DFT results

[r2SCAN] ordered Sn₀.₂₅Si₀.₇₅ (P3m1, No. 156): formation energy = 0.2 eV atom⁻¹
[PBEsol] Sn₂PbBaO₆ (Amm2, No. 38), neutral vacancy on the Sn sublattice (VSn), 30-atom cell: mean outward displacement of first-shell atoms from the defect site = 0.156 Å, maximum atomic displacement in the host lattice = 0.846 Å
[r²SCAN+D3(BJ)] ordered PtS₀.₅Se₀.₇₅Te₀.₇₅ (P3m1, No. 156): formation energy = -0.4 eV atom⁻¹
[PBE+D3(BJ)] ordered In₀.₅Ga₀.₅Se (Pm, No. 6): calculated direct gap E_g,dir = 0.473 eV
[r2SCAN] PtCoFe₂ (010) surface (Immm, No. 71), 8.5 Å film: average DOS within approximately ±0.2 eV of the Fermi level = 0.699 states/eV per atom, spin polarization near E_F = -63.52 %, maximum site-projected spin moment = 3.195 Bohr magnetons
[PBE+D3] MgSnI4Br2, sheet: calculated band gap = 1.2 eV
[MACE-MPA-0 (machine-learned potential)] Zr2WMoAl12 (Pmmm): isotropic shear modulus μ (Hill approximation) = 85.76 GPa, Young's modulus (Voigt–Reuss–Hill average) = 212.4 GPa, maximum zone-centre phonon frequency ω_max of the modelled cell = 386.4 cm⁻¹, Poisson's ratio (Voigt–Reuss–Hill average) = 0.239, aggregate compressional wave velocity V_P = 6.966 km s⁻¹, speed of sound (shear waves, polycrystal) = 4.081 km s⁻¹
[PBEsol] ordered In₀.₂Al₀.₆Ga₀.₂Sb (Pm, No. 6) (remark: doubtful: the k-mesh, or the interpolation on it, may be too coarse): lattice parameter a = 7.612 Å, unit-cell edge length b = 4.419 Å, c-axis lattice parameter = 18.12 Å, interaxial angle β in the conventional cell = 97.89 degrees
[PW91] BaCuP (P63/mmc): average DOS within approximately ±0.2 eV of the Fermi level = 0.149 states/eV per atom
[PBE] BaZrFe4P4 (C2/m) (remark: without LO-TO splitting): highest phonon wavenumber at q = 0 (without LO–TO splitting) = 427 cm⁻¹
[PBEsol] AgCr₂Te₄ (I4₁/amd, No. 141): average DOS within approximately ±0.4 eV of the Fermi level = 0.326 states/eV per atom, spin polarization near E_F = 39.53 %, maximum site-projected spin moment = 2.905 Bohr magnetons
[AM05] TaAlCSi (R3m, No. 160) (remark: doubtful: it includes the strain energy of another functional's geometry): formation energy = -0.2 eV atom⁻¹
[PBE] NiCuTe₂ (P3̄m1, No. 164) (remark: without LO-TO splitting): highest phonon wavenumber at q = 0 (without LO–TO splitting) = 176 cm⁻¹
[r²SCAN+rVV10] FeCdBr₄ (C2/m, No. 12), freestanding sheet, 2 layers: average DOS within approximately ±0.2 eV of the Fermi level = 0.677 states/eV per atom, spin polarization near E_F = -100 %, maximum site-projected spin moment = 3.609 Bohr magnetons
[PBEsol] PtCoSi₂ (100) surface (Pmn2₁, No. 31), 10.3 Å film: average DOS within approximately ±0.2 eV of the Fermi level = 0.381 states/eV per atom
[LDA] zinc blende NbN (110) surface, 11.8 Å film: work function φ = 4.5 eV [lab value: NbN (phase not stated): work function = 3.92 eV]